First-principles data

crystal & space group & case & functional & remark & result \\
\hline
clean tungsten (110) surface & - & reaction triazole → C2H2N3* + H* (by C-H scission; triazole = 1,2,4-triazole), A = 1.13 nm², P = 10 Pa & transition-state theory on rev-vdW-DF2//r2SCAN+rVV10 & this method missed its lab check on sticking probabilities; a higher saddle may lie on the way; an upper limit; no saddle was found & base-10 logarithm of the per-site net rate in s⁻¹ at 150 °C, assuming no competing reactions 4.5; base-10 logarithm of the per-site net rate in s⁻¹ at 250 °C, assuming no competing reactions 4.4; base-10 logarithm of the per-site net rate in s⁻¹ at 350 °C, assuming no competing reactions 4.4; base-10 logarithm of the per-site net rate in s⁻¹ at 450 °C, assuming no competing reactions 4.4 \\
Si–N bond rupture upon HF attack on the silicon nitride model compound Si(NH$_2$)F$_2$-N(SiH$_3$)$_2$ in aqueous media & - & associative pathway, 3 additional explicit waters, etchant concentration 1 mol/L & ωB97M-V/SMD//B3LYP-D4 & this method missed its lab check & electronic energy of the third intermediate (an adduct) with respect to the isolated reactants -138.7 kJ mol⁻¹; ΔE$_{elec}$ of TS4 (Si–N cleavage) vs. separated reactants -117.4 kJ mol⁻¹; electronic energy of the exit-channel complex relative to the separated-reactant asymptote -135.9 kJ mol⁻¹ \\
HfZrO4 & Cmmm & Y on Hf's site & DFT (r2SCAN) & - & unpaired electron count at charge 0 1; unpaired electron count at charge -1 0.0 \\
substitutional nitrogen impurity (N_O) in amorphous In-Ga-Zn-O of composition In:Ga:Zn = 5:1:6 & - & parent site O, CN = 3: Ga (1.82 Å), In (2.15 Å), In (2.16 Å) & DD-PBE0 & a learned potential made the glass; not checked against measurements, and a related check on crystals missed; a single hole may be bound too weakly; one site in one model; may include the glass's own relaxation & (1+/0) donor level below the conduction band 0.44 eV; (0/1−) acceptor level below the conduction band 0.53 eV; (1+/0) donor level above the valence band 2.51 eV; (0/1−) acceptor level above the valence band 2.42 eV \\